monoclinic Nb₂As₄O₁₅ (P2₁) by r²SCAN -> depth of the self-trapped hole's level 2.65 eV, hole self-trapping energy 1.076 eV